Task: estimate the r2SCAN+rVV10 result for trigonal Co(BrO₄)₂·6H₂O [P3̄m1, No. 164].
Answer: average volume of cobalt atoms by Bader partitioning 9.1 Å^3, average volume of hydrogen atoms by Bader partitioning 1.9 Å^3, average volume of bromine atoms by Bader partitioning 9.5 Å^3 and average volume of oxygen atoms by Bader partitioning 16.4 Å^3